First-principles data

orthorhombic MoAg (space group Cmmm, #65), +2% axial strain in the [001] direction by DFT-PBE -> largest Mo–ligand distance in the first coordination shell 3.289 Å, avg. transverse strain εT -0.561 %
hexagonal V3Cu3Sn2 (space group P-6m2, #187) by DFT-PBE -> ΔHf 0.07 eV/atom
monoclinic Ag3AuCu2Sn2 (space group Pm, #6) by PET-MAD-S 1.6 (machine-learned potential) -> bulk modulus K 92 GPa
monoclinic NbWAsP3 (space group Cm, #8), pressure: 8 GPa by DFT-PBEsol -> DOS within ~0.2 eV of EF 0.373 states/eV per atom
orthorhombic ZrSi3O8 (space group Pmmm, #47) by DFT-PBEsol -> crystallographic density Dx 4.565 g/cc, average nearest-neighbour interatomic distance 1.809 Å, a-axis lattice constant 2.807 Å, cell length b 6.243 Å, c-axis lattice parameter 6.298 Å, mean distance between the silicon site and the 6 closest atoms 1.838 Å
tetragonal SrTiO3 (strontium titanium oxide) (space group P4mm, #99), pressure: 20 GPa by GW (G₀W₀@LDA) -> calculated electronic band gap 3.63 eV [lab value: SrTiO3 (perovskite, Pm-3m) at ambient pressure: band gap = 3.3 eV]
tetragonal FeAu2Ni (space group P4/mmm, #123) by DFT-PBE (remark: not the ground state) -> DOS within ~0.2 eV of EF 1.289 states/eV per atom, Fermi-surface average of vF 2.140 10⁵ m/s, spin polarization near the Fermi level -76.71 %, maximum site-projected spin moment 3.128 μB
orthorhombic W3MoSe8 (space group Pmm2, #25), +1.5% equibiaxial strain in (010) by PET-OMAD-S+D3(BJ) (machine-learned potential) -> E_strain 6.490 meV per atom, mean in-plane stress (negative in compression) 3.601 GPa